First-principles data

Formula & Symmetry & Case & Functional & Remark & Fermi contact hyperfine constant of ⁷⁵As [MHz] & ⁷⁵As dipolar hyperfine coupling A_dip (A∥ = A_iso + 2A_dip) [MHz] \\
\hline
zinc-blende GaAs & F-43m & Si on Ga's site next to a vacancy of As, charge +1, spin 1/2, about Cs symmetry, nucleus: As with 1 Si at 2.39 Å and 3 Ga at 2.48 to 2.49 Å, 2.39 Å from the atom with the most spin, mean of 2 alike & PBEsol on HSE06 geometries & this charge is never the stable one; the isotropic part lacks core polarization; in a test radical the isotropic part was over 25% off the all-electron value & 44.9 & 16.9 \\